Simulation summary

beta-silicon nitride(0001) slab, 4.4 Å film by DFT-PBE -> ionization potential 5.83 eV
ordered TlAl0.5In0.5Se2 (I-42m) by HSE03 (remark: doubtful: it includes the strain energy of another functional's geometry) -> ΔE_mix vs. I4/mcm TlInSe2 and I4/mcm TlAlSe2 1.168 meV atom⁻¹
CuInSe2 (copper indium diselenide) (R3m), (11-20) surface plane, 8.3 Å film by PET-MAD-S 1.6 (machine-learned potential) -> surface energy per unit area 0.37 J/m2
Ga6P3Sb2As (P1) by DFT (r2SCAN) -> unit-cell parameter a 5.699 angstrom, cell parameter along the b axis 6.998 angstrom, length of lattice vector c 8.100 angstrom
ordered TiSi0.75Ge0.25 (Cmmm), scandium atom occupying a titanium lattice site (site 1 of 2), 6.25% Sc by DFT-PBE -> density of states N(E) averaged over approximately E_F ± 0.4 eV 0.656 states/eV per atom
ordered MgS0.5Te0.5(010) slab (Cm), 10.8 Å film by SevenNet-l3i5 (machine-learned potential) -> surface energy per unit area 0.32 J/m2
t-hafnium oxide(100) slab, 3.6 Å film by PW91 -> ionization potential 6.08 eV
PtSeTe (P-3m1) by DFT-PBE -> unit-cell parameter a 3.950 angstrom
InO4ScZn (R3m), neutral native zinc interstitial, 28-atom cell, from the pure elements by DFT-PBE (remark: doubtful: it includes the strain energy of another functional's geometry) -> formation energy 4.11 eV
Pb5S3Se2 (C2/m), neutral S interstitial, 30-atom cell, from the pure elements by DFT-PBEsol -> formation energy 1.28 eV
Ge2MoSi4W2 (Fmm2) by PET-OMAD-S (machine-learned potential) -> V/N 13.9 Å^3/atom
Al3As2P (P3m1), iron atom occupying an aluminum lattice site (next to 3 As and 1 P), 1 in 12 by DFT-PBEsol (remark: doubtful: the moment doesn't fit the electron count, so bands are partly filled on this k-mesh) -> net spin magnetisation per cell 3.494 μ_B, maximum site-projected spin moment 2.701 μ_B
ordered Sc0.25Ga0.5Al0.25N (P-42m) by DFT-PBE -> calculated band gap 2.40 eV
Pt4Bi3Sb5 (R3) by DFT-PBE -> E_f -0.37 eV/atom
Ga2LiRu, (110)-cut slab, about 11 Å thick, with In for the outermost Ga by DFT-PBEsol -> density of states N(E) averaged over approximately E_F ± 0.2 eV 0.523 states/eV per atom
InN3Sc2(10-10) slab (P-3m1), 5.6 Å film by DFT-PBE (remark: doubtful: it includes the strain energy of another functional's geometry) -> surface energy per unit area 2.80 J/m2
Ge4NbTi(110) slab (F222), 8.6 Å film by DFT-PBEsol -> work function 4.14 eV
Sn (Fm-3m), (111) surface, 8.4 Å film by DFT (r2SCAN) -> work function 3.63 eV [measured: Sn (β, I41/amd): work function = 4.5 eV (outgassed surface, photoelectric threshold)]
HfSSe (C2/m), 2D form, 1 layer by r2SCAN+D3(BJ) -> m_e* 0.36 m0
Al3NbTi2(10-10) slab (P-3m1), 7.8 Å film by DFT-PBEsol -> density of states N(E) averaged over approximately E_F ± 0.2 eV 0.881 states/eV per atom
GeS2Se4Sn2 (Cm) by HSE06@PBE -> calculated E_g^dir 1.044 eV
full-Heusler Ga2IrLi(110) slab, 6.4 Å film by DFT (LDA) -> work function 4.43 eV
GeSc2SeTe3(010) slab (Imm2), 5.7 Å film by DFT-PBEsol -> ionization potential 4.43 eV
ScAgS2 (R3m), (11-20) surface, 3.7 Å film by DFT-PBEsol -> ionization potential 5.86 eV
Li2O (lithium oxide) (Fm-3m), (111) surface plane, 10.7 Å film by DFT-PBEsol -> calculated E_g^dir 2.986 eV
fcc iridium(001) slab, 11.5 Å film by DFT-PBEsol -> work function 5.67 eV [measured: work function = 5.67 eV (fcc, single crystal, (001) face)]
umangite (Cu3Se2), (100) surface plane, 6.2 Å film by PET-OMAD-S (machine-learned potential) -> surface energy per unit area 1.15 J/m2
NbO10Ta2V (Pm) by DFT (r2SCAN) -> m_e* 2.66 m0
AsBrZn2(11-20) slab (R3m), 4.0 Å film by r2SCAN+rVV10 -> surface energy per unit area 0.31 J/m2
NiSSe (P21/c) by DFT-PBE -> E_f -0.24 eV/atom
ordered Zr0.5Ti0.5O2 (Pc) by DFT-PBE -> V/N 11.2 Å^3/atom
Fe6Ge2LiSi2 (R3m) by PW91 -> density of states N(E) averaged over approximately E_F ± 0.4 eV 0.755 states/eV per atom, spin polarization near the Fermi level -57.27 %, maximum site-projected spin moment 1.560 μ_B